Simulation summary

| formula | space group | system | theory | remark | result |
|---|---|---|---|---|---|
| HgMnF6 | R-3, no. 148 | neutral hydrogen in an interstitial position (H_i), 32-atom cell, chemical potentials of the pure elements | PBEsol | - | defect formation enthalpy ΔHf -0.5 eV |
| Ag3SnSe3 | R-3, no. 148 | neutral selenium on the tin site (Se_Sn), 28-atom cell, chemical potentials of the pure elements | HSE06 | doubtful: it includes the strain energy of another functional's geometry | defect formation enthalpy ΔHf 2.2 eV |
| NiTe | R3m, no. 160 | 2D sheet, thickness of 2 layers | LDA | - | work function Φ 4.8 eV |
| Ca3IrSn3 | C2/m, no. 12 | (0 0 1) surface plane, d_slab = 14.3 Å | HSE06 | - | density of electronic states g(E) within roughly 0.2 eV on either side of the Fermi level 0.471 states/eV per atom |
| chalcopyrite CuGaS2 | - | calcium replacing copper (Ca_Cu), 1/10 substitution | r2SCAN+rVV10 | - | energy of substitution -0.8 eV |
| BeP2 | P2_1/c, no. 14 | neutral beryllium on the phosphorus site (Be_P) (site 2 of 4), 24 atoms/cell | r2SCAN+D3(BJ)-ATM | - | calculated HOMO-LUMO energy gap ΔEHL 0.185 eV |
| HgZnSSe | Cm, no. 8 | - | HSE06 | - | mean Se–neighbor distance (4 nearest neighbors) 2.572 angstrom |
| Sr5Ga2Sn | Fmmm | neutral Ga vacancy, 32-atom cell, from the pure elements | HSE06 | doubtful: it includes the strain energy of another functional's geometry | defect formation enthalpy ΔHf 1.2 eV |